Simulation summary

Q: What does r²SCAN give for neutral nickel on the palladium site (Ni_Pd) in IrPdNi2Si2 (#99) (24-atom cell)?
A: The density of states N(E) averaged over approximately EF ± 0.4 eV is 0.380 states/eV per atom.